Calculated properties

Task: estimate the r2SCAN+rVV10 result for the polar Pca2₁ phase of Hf0.5Zr0.5O2 with 6.25 cat.% La and compensating vacancies on 1.56% of O sites (fully relaxed Hf15Zr15La2O63 supercell, one special quasi-random structure).
Answer: V per cation 34.17 Å3 and average anion off-centering along the polar direction, relative to the fluorite sites 0.278 angstrom

Q: What does r2SCAN+rVV10 give for tetragonal (P42/nmc) Hf0.5Zr0.5O2 with Co on 9.38% of the cation sites and compensating vacancies on 4.69% of the O sites (stress-free, one quasi-random Zr15Hf14Co3O61 cell)?
A: The V per cation is 32.99 Å3 and the overall spin moment of the cell obtained from a parallel-spin initial guess is 9 Bohr magnetons.

Q: What does r2SCAN+rVV10 give for polar orthorhombic (Pca21) HfO2 with 50% Zr on the cation sites, the dopants filling adjacent cation planes in turn, normal to the a axis (Hf16Zr16O64 periodic cell, no epitaxial constraint, relaxed lattice)?
A: The V per cation is 33.49 Å3 and the average anion off-centering along the polar direction, relative to the fluorite sites is 0.288 angstrom.

Task: estimate the r2SCAN+rVV10 result for the polar Pca2₁ phase of Hf0.5Zr0.5O2 with 6.25 cat.% Pb and compensating vacancies on 3.12% of O sites (zero stress, single Hf15Zr15Pb2O62 SQS, lowest-energy unconstrained switching path found, 32 f.u. reversed).
Answer: transition-state volume per cation 33.50 Å3 and calculated band gap Eg (at the transition state) 3.40 eV

Task: estimate the r2SCAN+rVV10 result for polar orthorhombic (Pca21) Hf0.5Zr0.5O2 with Ce on 6.25% of the cation sites ((111) film at -3% biaxial strain, one quasi-random Hf15Zr15Ce2O64 cell, lowest unconstrained path found for polarization reversal in 32 formula units).
Answer: transition-state volume per cation 33.31 Å3 and calculated band gap Eg (at the transition state) 2.44 eV

Q: What does r2SCAN+rVV10 give for Mg-substituted wurtzite AlN, 18.8% on cation sites, with 6.25% of N sites vacant to compensate (fully relaxed Al39Mg9N45 supercell, one special quasi-random structure)?
A: The V per cation is 21.83 Å3, the axial ratio c/a is 1.573 and the average internal parameter u is 0.3933.

Task: estimate the r2SCAN+rVV10 result for polar orthorhombic (Pca21) HfO2 with Te on 6.25% of the cation sites (stress-free, one quasi-random Hf30Te2O64 cell, lowest unconstrained path found for polarization reversal in 32 formula units).
Answer: transition-state volume per cation 33.31 Å3 and calculated band gap Eg (at the transition state) 3.90 eV

Task: estimate the r2SCAN+rVV10 result for wurtzite Zn0.67Mg0.33O with In on 8.33% of the cation sites and compensating vacancies on 4.17% of the cation sites (stress-free, one quasi-random Zn26Mg16In4O48 cell).
Answer: V per cation 23.66 Å3, axial ratio c/a 1.481 and average internal parameter u 0.4153

Task: estimate the r2SCAN+rVV10 result for wurtzite GaN co-doped with Ca (16.7% of cation sites) and Ti (16.7% of cation sites) ((0001) film, 0% biaxial strain, one Ga32Ca8Ti8N48 SQS).
Answer: V per cation 24.72 Å3, axial ratio c/a 1.589, average internal parameter u 0.3836 and σ∥ (mean in-plane stress, tensile positive) 0.0 GPa

Task: estimate the r2SCAN+rVV10 result for m-phase ZrO2 (P21/c) with a titanium content of 6.25% of all cations (in-plane lattice fixed to the polar phase's (111) plane at -1% biaxial strain, most stable orientation of this phase, one Zr30Ti2O64 special quasirandom structure) (remark: the monoclinic phase is strongly distorted).
Answer: V per cation 34.93 Å3 and σ∥ (mean in-plane stress, tensile positive) 0.0 GPa

Q: What does r2SCAN+rVV10 give for polar orthorhombic (Pca21) HfO2 with Sc on 6.25% of the cation sites and compensating vacancies on 1.56% of the O sites (stress-free, one quasi-random Hf30Sc2O63 cell, lowest unconstrained path found for polarization reversal in 32 formula units)?
A: The transition-state volume per cation is 32.86 Å3 and the calculated band gap Eg (at the transition state) is 3.90 eV.

Task: estimate the r2SCAN+rVV10 result for Zn-Ti co-doped h-BN-like AlN (8.33% Zn, 8.33% Ti of cation sites), constrained to be planar (fully relaxed Al40Zn4Ti4N48 supercell, one special quasi-random structure).
Answer: V per cation 19.96 Å3 and axial ratio c/a 1.268